* Ta4AuGaC2 [P-6m2]: DFT (r2SCAN) ratio of absorption cross-section to particle volume for a small sphere suspended in water at wavelengths of 400 to 700 nm 13 μm²/μm³, ratio of absorption cross-section to particle volume for a small sphere suspended in water at wavelengths of 700 to 1350 nm 4.3 μm²/μm³
* Ca2IrC [P4/mmm]: DFT (r2SCAN) cell volume per atom 25 Å³ per atom
* BaBiO2I [Cmcm]: DFT (r2SCAN) per-atom electron population of the occupied Ba(5p) states 5.9, VBM-referenced center of mass of the occupied Ba 5p partial DOS -10.99 eV, per-atom electron population of the occupied Bi(6s) states 1.7, VBM-referenced center of mass of the occupied Bi 6s partial DOS -8.24 eV, per-atom electron population of the occupied Bi(6p) states 1.5, VBM-referenced center of mass of the occupied Bi 6p partial DOS -2.97 eV
* stannite-type Cu2CoGeS4: DFT (r2SCAN) mean Cu Bader volume 13.3 Å³, mean Co Bader volume 12.9 Å³, mean Ge Bader volume 13.5 Å³, mean S Bader volume 23.0 Å³
* NiZnBi [P21/m]: DFT (r2SCAN) reflectivity (450 nm) 51 %, reflectivity (550 nm) 59 %, reflectivity (633 nm) 64 %, reflectivity (650 nm) 65 %
* Y3ScPt12 [P4/mmm]: DFT (r2SCAN) cell volume per atom 17 Å³ per atom
* SrAgPoF [P4/nmm]: DFT (r2SCAN) average QTAIM charge of Sr 1.61 e, average QTAIM charge of Ag 0.11 e, average QTAIM charge of Po -0.83 e, average QTAIM charge of F -0.89 e
* Sc2AuZn3 [Pmm2]: DFT (r2SCAN) shear modulus G 51.9 GPa, modulus of elasticity 132 GPa, Poisson's ratio ν 0.27, calculated density 7.61 g/cm3, modulus of hydrostatic compression 91.5 GPa, universal anisotropy factor A_U 0.31
* NaAl(CO3)(OH)2 [Imma]: DFT (r2SCAN) elastic stiffness constant C11 197 GPa, elastic stiffness constant C12 19.7 GPa, elastic stiffness constant C13 26.9 GPa, elastic stiffness constant C22 73.5 GPa, elastic stiffness constant C23 53.8 GPa, elastic stiffness constant C33 105 GPa
* TiCuSn [P63/mmc]: DFT (r2SCAN) average QTAIM charge of Ti 1.14 e, average QTAIM charge of Cu -0.53 e, average QTAIM charge of Sn -0.61 e
* LaSc3Pt2 [Pmc21]: DFT (r2SCAN) ratio of absorption cross-section to particle volume for a small sphere suspended in water at wavelengths of 400 to 700 nm 21 μm²/μm³, ratio of absorption cross-section to particle volume for a small sphere suspended in water at wavelengths of 700 to 1350 nm 5.8 μm²/μm³
* Hf3Ti7Ga3Sb3 [P-62m]: DFT (r2SCAN) total magnetic moment per atom 0.0 μ_B/atom